AgMn₂FeSe₄ (space group I4̄2m), transition: Curie by r²SCAN fit to orders, Monte Carlo => TC from Jij fitted to energies of spin configurations 578 K